Calculated properties

Task: estimate the HSE06 result for rhombohedral La2SbTe (#166).
Answer: calculated band gap 0.00 eV

Task: estimate the optB86b-vdW result for PbZnSSe (P3m1).
Answer: calculated band gap 1.28 eV

Q: What does HSEsol+SOC give for orthorhombic Ta2AuAl (#35) (fixed Ta2AuZn cell)?
A: The calculated band gap is 0.00 eV.

Q: What does HSE06 give for trigonal Mg5CdTe6 (#157)?
A: The calculated band gap is 2.94 eV.

Q: What does HSE06 give for SrMg5 (F-43m)?
A: The calculated band gap is 0.00 eV.

Q: What does HSE06 give for monoclinic Ta2Nb2Pt (#8) (+3.6% strain applied along the [010] axis)?
A: The calculated band gap is 0.00 eV.

Q: What does PBEsol give for monoclinic BeCd3SeTe3 (#8) (fixed BeZn3SeTe3 cell)?
A: The calculated band gap is 0.96 eV.

Q: What does WC give for orthorhombic SnS (#62) (-2.4% (010) biaxial strain)?
A: The calculated band gap is 0.86 eV.
As measured, unstrained SnS (orthorhombic, Pnma) has a band gap of 1.09 eV (300 K).

Task: estimate the PBEsol result for orthorhombic B3NP2 (#44) (+1.2% strain applied along the [001] axis).
Answer: calculated band gap 0.59 eV

Q: What does BLYP+U give for hexagonal AuCoSe2 (#194) (fixed AuCoS2 cell)?
A: The calculated band gap is 0.00 eV.

Task: estimate the HSE06 result for orthorhombic KLi2Bi (#59).
Answer: calculated band gap 0.77 eV

Q: What does vdW-DF-cx give for Zr2FeRh (Cmmm)?
A: The calculated band gap is 0.00 eV.